First-principles data

r2SCAN molecular dynamics gives the recoil ejection of SiF2 from the surface of clean Si(100)-p(2×2) buckled-dimer surface after addition of 10.2 F atoms per nm² (5.413 eV center-of-mass recoil of SiF2 along the outward normal, with its Si atom 1.49 Å below the highest atom and 2 Si-Si bonds to the substrate, cell area 1.18 nm², T = 0 K, one trajectory) an atomic-sphere magnetic moment of the SiF2 group at t = 244.73 fs of 0.00 Bohr magnetons.